r²SCAN+rVV10 predicts that NdZnSb2 (neodymium zinc antimonide) (P4/nmm, no. 129) has a formation energy of -0.68 eV per atom.
HSEsol gives CdAlBTe4 (I-4, no. 82) a net magnetic moment of 0.00 μB per atom.